Simulation summary

Task: estimate the HSE result for interstitial H near the interface of monoclinic ZrO2(001) on amorphous SiO2 (6.3 Å into the amorphous SiO2 from interface 1, bonded to 1 O at charge +1, bonded to 1 Si at charge -1) (remark: one site in one model).
Answer: net spin moment of the cell at charge +1 0.00 μ_B, distance from the H atom to its nearest bonded neighbor, O, in the +1 charge state 0.972 Å and net atomic charge on the H atom from IAO population analysis, charge state +1 0.46 e

Task: estimate the ωB97M-V/C-PCM//B3LYP-D4 result for the Si–N bond-breaking reaction between OH⁻ and a cluster mimicking silicon nitride (Si(NH$_2$)$_2$F-NHSiH$_3$) under aqueous conditions (plus 2 explicit H2O, etchant conc. 1 M, proceeding associatively) (remark: this method missed its lab check; ωB97M-V's Si-N barriers are far below those from measured etch rates).
Answer: maximum Gibbs energy rise from the reactants or any minimum to a later transition state at 25 °C 45.4 kJ/mol and common logarithm of the transition-state theory (TST) rate per bond per second in 1 molar etchant at 25 °C 4.8